{"compound": "PtSnSe", "space_group": "P213", "method": "r2SCAN+rVV10", "BTE-calculated LTC along the a axis at 300 K using r2SCAN [W m⁻¹ K⁻¹]": 11.99, "BTE-calculated b-direction phonon thermal conductivity κ_ph at 300 K in r2SCAN [W m⁻¹ K⁻¹]": 11.99, "c-axis lattice thermal conductivity at 300 K from the Boltzmann transport equation with r2SCAN [W m⁻¹ K⁻¹]": 11.99, "thermal-conductivity-weighted median phonon mean free path at 300 K from r2SCAN BTE calculations [nm]": 141.4, "isotopically pure average lattice thermal conductivity at 300 K (r2SCAN, BTE) [W m⁻¹ K⁻¹]": 12.24, "r2SCAN BTE 4ph share of heat-carrying phonon scattering at T = 300 K [%]": 2.9}
{"compound": "MgHg2CdS4", "space_group": "I-42m, No. 121", "method": "r2SCAN+rVV10", "BTE-calculated LTC along the a axis at 300 K using r2SCAN [W m⁻¹ K⁻¹]": 1.10, "BTE-calculated b-direction phonon thermal conductivity κ_ph at 300 K in r2SCAN [W m⁻¹ K⁻¹]": 1.10, "c-axis lattice thermal conductivity at 300 K from the Boltzmann transport equation with r2SCAN [W m⁻¹ K⁻¹]": 0.59, "thermal-conductivity-weighted median phonon mean free path at 300 K from r2SCAN BTE calculations [nm]": 6.5, "isotopically pure average lattice thermal conductivity at 300 K (r2SCAN, BTE) [W m⁻¹ K⁻¹]": 0.94, "r2SCAN BTE 4ph share of heat-carrying phonon scattering at T = 300 K [%]": 39.0}
{"compound": "Mg2HgS3", "space_group": "Fdd2, No. 43", "method": "r2SCAN", "BTE-calculated LTC along the a axis at 300 K using r2SCAN [W m⁻¹ K⁻¹]": 1.71, "BTE-calculated b-direction phonon thermal conductivity κ_ph at 300 K in r2SCAN [W m⁻¹ K⁻¹]": 1.77, "c-axis lattice thermal conductivity at 300 K from the Boltzmann transport equation with r2SCAN [W m⁻¹ K⁻¹]": 1.79, "thermal-conductivity-weighted median phonon mean free path at 300 K from r2SCAN BTE calculations [nm]": 25.1, "isotopically pure average lattice thermal conductivity at 300 K (r2SCAN, BTE) [W m⁻¹ K⁻¹]": 1.78, "r2SCAN BTE 4ph share of heat-carrying phonon scattering at T = 300 K [%]": 23.0}
{"compound": "sulvanite-type copper tantalum selenide", "method": "r2SCAN+rVV10", "BTE-calculated LTC along the a axis at 300 K using r2SCAN [W m⁻¹ K⁻¹]": 6.29, "BTE-calculated b-direction phonon thermal conductivity κ_ph at 300 K in r2SCAN [W m⁻¹ K⁻¹]": 6.29, "c-axis lattice thermal conductivity at 300 K from the Boltzmann transport equation with r2SCAN [W m⁻¹ K⁻¹]": 6.29, "thermal-conductivity-weighted median phonon mean free path at 300 K from r2SCAN BTE calculations [nm]": 170.9, "isotopically pure average lattice thermal conductivity at 300 K (r2SCAN, BTE) [W m⁻¹ K⁻¹]": 6.35, "r2SCAN BTE 4ph share of heat-carrying phonon scattering at T = 300 K [%]": 9.8}